CuAl2-type CuIn2 by r²SCAN → density of states within about 0.2 eV of the Fermi energy 0.346 states/eV per atom
Ba4PN (P2/m) by optB86b-vdW → density of states within about 0.2 eV of the Fermi energy 0.646 states/eV per atom
Pt2CuGa (P4/mmm), lattice parameters set to Pt2CuAl values by PBEsol → density of states within about 0.2 eV of the Fermi energy 0.191 states/eV per atom, mean carrier speed at the Fermi energy 5.832 10⁵ m/s, isotropically averaged Drude plasma energy 4.026 eV, Drude ħω_p (ab-plane component) 3.616 eV, ħω_p,c 4.740 eV, ρ × λ (directional average) 21.25 10⁻¹⁶ Ω m²
Zr2WTi3 (R-3m) by PBEsol → density of states within about 0.2 eV of the Fermi energy 1.697 states/eV per atom, VRH shear modulus G 31.38 GPa, polycrystalline Young's modulus (Hill) 87.06 GPa, elastic constant C11 162.4 GPa, elastic constant C12 99.42 GPa, elastic constant C13 108.2 GPa
CaPtTe (I41md) by r2SCAN+SOC → density of states within about 0.2 eV of the Fermi energy 0.292 states/eV per atom
Rh3Ga (P63/mmc) by r2SCAN+SOC → density of states within about 0.2 eV of the Fermi energy 0.698 states/eV per atom
TaVTi4Ga2 (I4/mmm), -1% biaxial strain in the (001) plane by r²SCAN → density of states within about 0.2 eV of the Fermi energy 1.022 states/eV per atom, DOS spin polarization near EF -9.15 %, largest local magnetic moment (spin contribution) 1.940 Bohr magnetons, E_strain 0.966 meV/atom, mean in-plane stress (negative in compression) -0.720 GPa
Al2LaInSi (I4mm) by r²SCAN → density of states within about 0.2 eV of the Fermi energy 0.393 states/eV per atom, isotropically averaged Drude plasma energy 4.584 eV, Drude ħω_p (ab-plane component) 4.493 eV, ħω_p,c 4.761 eV, ρ × λ (directional average) 16.55 10⁻¹⁶ Ω m², ab-plane ρ × λ 17.08 10⁻¹⁶ Ω m²
CaRuNiO6 (P312) by HSE06 (remark: doubtful: the run may have ended in a false, metastable or unconverged electronic or spin state) → density of states within about 0.2 eV of the Fermi energy 0.210 states/eV per atom
Sr2AuCu (R3m) by r²SCAN → density of states within about 0.2 eV of the Fermi energy 0.524 states/eV per atom, isotropically averaged Drude plasma energy 3.868 eV, Drude ħω_p (ab-plane component) 3.861 eV, ρ × λ (directional average) 21.02 10⁻¹⁶ Ω m², ab-plane ρ × λ 21.07 10⁻¹⁶ Ω m²
MgPd5As (P4/mmm) by r²SCAN → density of states within about 0.2 eV of the Fermi energy 0.312 states/eV per atom
Al3N2As (I-4m2) by LDA → density of states within about 0.2 eV of the Fermi energy 0.105 states/eV per atom
Sc2AgGa3 (P3m1) by r2SCAN+SOC → density of states within about 0.2 eV of the Fermi energy 0.248 states/eV per atom
BaIr2Cu (R3m) by HSE12s+SOC → density of states within about 0.2 eV of the Fermi energy 0.770 states/eV per atom, mean carrier speed at the Fermi energy 2.886 10⁵ m/s
HfZr2RuN4 (P-6m2) by HSE06 → density of states within about 0.2 eV of the Fermi energy 0.313 states/eV per atom
Nb2Ru (P-3m1), under 6 GPa by MS0 → density of states within about 0.2 eV of the Fermi energy 0.416 states/eV per atom
Mn2Ge (P63/mmc) by HSE06 → density of states within about 0.2 eV of the Fermi energy 0.613 states/eV per atom, DOS spin polarization near EF -52.80 %, largest local magnetic moment (spin contribution) 4.261 Bohr magnetons
GeSiC (P3m1) by r2SCAN+SOC → density of states within about 0.2 eV of the Fermi energy 0.173 states/eV per atom
Y3Cu2Ag (P4/mmm), lattice parameters set to Y3Au2Ag values by WC → density of states within about 0.2 eV of the Fermi energy 0.603 states/eV per atom
LaSc2Mg3 (P4/mmm) by HSE06 → density of states within about 0.2 eV of the Fermi energy 0.744 states/eV per atom
Cr7Ge (Pm-3), +1% biaxial strain in the (001) plane by PBEsol → density of states within about 0.2 eV of the Fermi energy 0.924 states/eV per atom, E_strain 3.895 meV/atom, mean in-plane stress (negative in compression) 5.208 GPa
MgGe5 (P-62m) by TM → density of states within about 0.2 eV of the Fermi energy 0.424 states/eV per atom
CaLaPd2Sb2 (P-3m1), lattice parameters set to BaLaPd2Sb2 values by LDA+U+SOC → density of states within about 0.2 eV of the Fermi energy 0.318 states/eV per atom
BiInSb2Te6 (Imm2) by HSE06 (remark: doubtful) → density of states within about 0.2 eV of the Fermi energy 0.395 states/eV per atom
BaNi2Si2N (I4/mmm) by PBEsol → density of states within about 0.2 eV of the Fermi energy 0.428 states/eV per atom, VRH shear modulus G 55.27 GPa, polycrystalline Young's modulus (Hill) 145.1 GPa, elastic constant C11 174.0 GPa, elastic constant C12 90.84 GPa, elastic constant C13 100.3 GPa
Fe5Pb (P-3m1) by LDA → density of states within about 0.2 eV of the Fermi energy 0.717 states/eV per atom, DOS spin polarization near EF -29.79 %, largest local magnetic moment (spin contribution) 2.520 Bohr magnetons
BaSrLi (I4mm) by WC → density of states within about 0.2 eV of the Fermi energy 1.344 states/eV per atom
BaTi2N3 (Immm), lattice parameters set to CaTi2N3 values by PBEsol → density of states within about 0.2 eV of the Fermi energy 0.272 states/eV per atom, isotropically averaged Drude plasma energy 3.303 eV, ρ × λ (directional average) 19.90 10⁻¹⁶ Ω m²
BaSrPtGe (R3m) by WC → density of states within about 0.2 eV of the Fermi energy 0.660 states/eV per atom, mean carrier speed at the Fermi energy 2.779 10⁵ m/s
VTe2 (P-3m1) by r2SCAN+rVV10 → density of states within about 0.2 eV of the Fermi energy 0.737 states/eV per atom, mean carrier speed at the Fermi energy 2.434 10⁵ m/s, DOS spin polarization near EF 73.89 %, largest local magnetic moment (spin contribution) 1.623 Bohr magnetons
Au3Cu5 (Cmmm), +1.2% equibiaxial strain in (001) by r²SCAN → density of states within about 0.2 eV of the Fermi energy 0.270 states/eV per atom, E_strain 1.609 meV/atom, mean in-plane stress (negative in compression) 1.434 GPa
SrZn2GaSi (I4mm) by HSE06 → density of states within about 0.2 eV of the Fermi energy 0.201 states/eV per atom